| compound | space group | case | theory | result |
|---|---|---|---|---|
| KVSe2 | P63/mmc | on the lattice of KNbSe2 | SG4 | VRH shear modulus G 33.41 GPa; VRH Young's modulus 80.25 GPa; single-crystal elastic constant C11 90.78 GPa; single-crystal elastic constant C12 27.48 GPa; single-crystal elastic constant C13 14.79 GPa |
| ordered Mo₀.₅W₀.₅Pt₂Si₃ | No. 6 | -3% biaxial strain in the (001) plane | GGA-PBEsol | electronic DOS in a window of about ±0.4 eV centered on the Fermi energy 0.217 states/eV per atom; E_strained − E_unstrained 35.64 meV atom⁻¹; direction-averaged in-plane stress σip (positive for tension) -13.30 GPa |